Computed values

[G0W0 with spin-orbit coupling] rhombohedral potassium iodate in R3m, #160: calculated electronic band gap = 4.4 eV; vs observed: KIO3 (P1): optical gap 4.02 eV (single crystal, 298 K, optical absorption edge)